We ran r2SCAN on K2Pt3Pb [P63/mmc] and found that its magnetic moment per atom is 0.0 μB per atom.

We ran r2SCAN+U on ZnFeO3 [P-1] and found that its magnetic moment per atom is 0.0 μB per atom.